Computed values

Calculations on the (100) ordered InSb0.5As0.5 surface (P-4m2) (thickness t = 15.9 Å) with optB88-vdW (remark: doubtful: it includes the strain energy of another functional's geometry) yield a surface energy of 0.52 J/m².
Calculations on a neutral Zn monovacancy (VZn) (6-fold site) in Ni3O8Zn2 (P6_3mc) (26-atom host supercell) with DFT-PBE yield a net spin moment of the cell of 2 μB and a largest spin moment on one atom of 0.323 μB.